First-principles data

Within rev-vdW-DF2, an atomically thin sheet of ordered MoS₀.₂₅Se₁.₇₅ (Cm) (number of layers: 1) is found to have an electron effective mass of 0.62 m_0.
Within WC, Ge₂LuNbO₈ (I4̄m2) (remark: doubtful: it includes the strain energy of another functional's geometry) is found to have a ΔH_f of -2.31 eV/atom.
Within DFT (LDA), Mg5ZnS2Se3Te (Pm) is found to have a hole effective mass m_h* harmonically averaged over directions of 0.463 m_0.
the ordered HgSe₀.₅Te₀.₅ (110) surface (Pmc2₁) (11.6 Å thick) was studied in HSEsol, where its theoretical E_g^dir equals 0.917 eV.
Within vdW-DF-cx, an atomically thin sheet of ordered Al₀.₅Ga₀.₅N is found to have a theoretical energy gap of 2.79 eV.
A sheet of SnGeSSe3 was studied in LAK (remark: doubtful), where its ionisation energy equals 6.11 eV.
An atomically thin sheet of CaF₂I₂Sn (P4mm) (number of layers: 1) was studied in rev-vdW-DF2 (remark: doubtful), where its EA equals 3.86 eV.
the rutile iridium oxide (100) surface (4.5 Å thick) was studied in DFT-PBEsol, where its work function φ equals 5.99 eV.
The neutral C vacancy (VC) (next to 1 Nb, 1 Ta and 4 Ti) in C₃NbTaTi (I4mm) (30-atom supercell) was studied in DFT-PBE, where its mean density of states in a window of roughly ±0.4 eV centred on E_F equals 0.343 states/eV per atom.
A (100)-oriented surface of dicesium trisulfide (Cs₂S₃) (Cmc2₁) (15.7 Å thick) was studied in vdW-DF-C09, where its theoretical energy gap equals 1.43 eV.
Al₃AsGaSb₃ (R3m) was studied in r2SCAN+rVV10, where its theoretical largest E_g near the Fermi energy equals 0.558 eV and its theoretical energy separation between the highest filled and lowest empty states equals 0.558 eV.
Within mBJ, Fe-site In (InFe) in CaFeH₆Mg (F4̄3m) (1 out of 4) (remark: doubtful) is found to have a theoretical largest E_g near the Fermi energy of 1.868 eV.